Computed values

Calculations on MgCd5 (P-62m) with DFT (r2SCAN) yield a density of 7.59 g/cm³, an energy above competing phases of 7 meV/atom, a cohesive energy of 1.21 eV/atom and a states at Fermi level of 0.25 per eV per atom.

With r²SCAN+rVV10, we obtain for fergusonite TbNbO4 a density of 7.11 g/cm³ and an energy above competing phases of -121 meV/atom.

With DFT (r2SCAN), we obtain for HfNb2C3 (Immm) a density of 9.54 g/cm³, a cohesive energy of 7.81 eV/atom and a states at Fermi level of 0.289 per eV per atom.

Calculations on Zr5Sn3O (P63/mcm) with DFT (r2SCAN) yield a density of 7.74 g/cm³, an energy above competing phases of 13 meV/atom, a cohesive energy of 5.71 eV/atom and a states at Fermi level of 0.55 per eV per atom.

Calculations on Ir2ZnB2 (I4/mmm) with DFT (r2SCAN) yield a density of 14.10 g/cm³, an energy above competing phases of -78 meV/atom, a cohesive energy of 5.97 eV/atom and a states at Fermi level of 0.13 per eV per atom.

Calculations on Ga2TeS (P3m1) with rev-vdW-DF2 yield a density of 3.92 g/cm³ and an energy above competing phases of 184 meV/atom.

With DFT (r2SCAN), we obtain for Mg3Al4Mo(HPO4)4(PO4)4·8H2O (P1) a density of 2.58 g/cm³ and a cohesive energy of 4.84 eV/atom.

With DFT (r2SCAN), we obtain for K2SbF5 (Cmcm) a density of 3.62 g/cm³ and a cohesive energy of 3.91 eV/atom.

Calculations on KTlS (P21/m) with r²SCAN+rVV10 yield a density of 4.97 g/cm³, an energy above competing phases of -28 meV/atom and a cohesive energy of 3.00 eV/atom.

Calculations on Sr2BN2I (P21/m) with DFT (r2SCAN) yield a density of 3.91 g/cm³, an energy above competing phases of -17 meV/atom and a cohesive energy of 4.93 eV/atom. Measurements on Sr2BN2I (monoclinic) find a density of 3.936 g/cm³ (calculated from X-ray cell).

With DFT (r2SCAN), we obtain for Hf8C3N5 (I4/mmm) a density of 13.35 g/cm³, an energy above competing phases of 8 meV/atom, a cohesive energy of 7.75 eV/atom and a states at Fermi level of 0.20 per eV per atom.

Calculations on ScGa11Si36C36N12 (Cm) with DFT (r2SCAN) yield a density of 3.97 g/cm³, an energy above competing phases of 63 meV/atom and a cohesive energy of 5.98 eV/atom.

Calculations on ZrNbC2 (R-3m) with DFT (r2SCAN) yield a density of 7.16 g/cm³, an energy above competing phases of -4 meV/atom, a cohesive energy of 7.68 eV/atom and a states at Fermi level of 0.31 per eV per atom.

Calculations on Na2AsS3 (C2/m) with DFT (r2SCAN) yield a density of 2.53 g/cm³, an energy above competing phases of 12 meV/atom and a cohesive energy of 3.15 eV/atom.

With r²SCAN+U, we obtain for CaMnGe2O6 (C2/c) a density of 4.49 g/cm³ and an energy above competing phases of -12 meV/atom.

With r²SCAN+rVV10, we obtain for K2ReF8 (Pnma) a density of 4.58 g/cm³, an energy above competing phases of -94 meV/atom and a cohesive energy of 4.31 eV/atom. Experimentally, K2ReF8 (Pnma) has a density of 4.35 g/cm³.

With r²SCAN+rVV10, we obtain for Ca3PdCu (P21/m) a density of 3.78 g/cm³, an energy above competing phases of 24 meV/atom, a cohesive energy of 3.37 eV/atom and a states at Fermi level of 0.44 per eV per atom.

Calculations on Al2SnTe (P-4m2) with r²SCAN+rVV10 yield a density of 4.14 g/cm³, an energy above competing phases of 99 meV/atom and a cohesive energy of 3.47 eV/atom.

Calculations on Sr2MnAs2 (Ibam) with r²SCAN+rVV10 yield a density of 4.69 g/cm³, an energy above competing phases of -42 meV/atom and a cohesive energy of 3.88 eV/atom.

Calculations on Y2Ni12Si7 (P-6) with DFT (r2SCAN) yield a density of 6.78 g/cm³, an energy above competing phases of 13 meV/atom, a cohesive energy of 5.28 eV/atom and a states at Fermi level of 0.41 per eV per atom.

With DFT (r2SCAN), we obtain for Y4Ir2Pb5 (P2/m) a density of 10.36 g/cm³, an energy above competing phases of 2 meV/atom, a cohesive energy of 4.71 eV/atom and a states at Fermi level of 0.43 per eV per atom.

Calculations on δ-TaN (Fm-3m) (no spin) with r²SCAN+rVV10 yield a density of 15.32 g/cm³, a cohesive energy of 7.56 eV/atom and a states at Fermi level of 0.361 per eV per atom. In experiments on TaN (hexagonal, P-62m), the cohesive energy is 7.8 eV per atom (atomization enthalpy at 298 K, thermochemical cycle). In experiments on TaN (δ, fcc, Fm-3m), the density is 15.6 g/cm³.

Calculations on Ac5Tc2O12 (C2/m) with DFT (r2SCAN) yield a density of 8.05 g/cm³, an energy above competing phases of 9 meV/atom and a cohesive energy of 6.40 eV/atom.

With DFT (r2SCAN), we obtain for Zn3NiSn4P16O48 (P1) a density of 3.24 g/cm³, an energy above competing phases of 60 meV/atom and a cohesive energy of 5.07 eV/atom.

Calculations on MnP-type WP (Pnma) with DFT (r2SCAN) yield a density of 12.27 g/cm³, an energy above competing phases of 34 meV/atom, a cohesive energy of 6.07 eV/atom and a states at Fermi level of 0.37 per eV per atom. In experiments on WP (Pnma), the density is 12.06 g/cm³ (MnP type, direct density measurement).

With DFT (r2SCAN), we obtain for Gd2PdAl3 (P63/mmc) a density of 7.02 g/cm³, an energy above competing phases of 7 meV/atom, a cohesive energy of 4.53 eV/atom and a states at Fermi level of 0.65 per eV per atom.

With DFT (r2SCAN), we obtain for CuGaTeS (Cc) a density of 5.38 g/cm³, an energy above competing phases of 40 meV/atom and a cohesive energy of 3.47 eV/atom.

With hybrid DFT (HSE06), we obtain for Ni16Ti7SnO32 (P-43m) a density of 5.42 g/cm³ and an energy above competing phases of 7 meV/atom.

Calculations on Bi15Sc16NbO48 (P1) with DFT (r2SCAN) yield a density of 7.20 g/cm³, an energy above competing phases of 78 meV/atom and a cohesive energy of 5.58 eV/atom.

Calculations on Y4C2Cl (R-3m) with rev-vdW-DF2 yield a density of 4.76 g/cm³, an energy above competing phases of 10 meV/atom and a states at Fermi level of 0.72 per eV per atom.

Calculations on Zr5Sn3H (P63/mcm) with DFT (r2SCAN) yield a density of 7.36 g/cm³, a cohesive energy of 5.15 eV/atom and a states at Fermi level of 0.639 per eV per atom.

With DFT (r2SCAN), we obtain for HfSeI (Pmmn) a density of 7.11 g/cm³, an energy above competing phases of 26 meV/atom, a cohesive energy of 4.63 eV/atom and a states at Fermi level of 0.34 per eV per atom.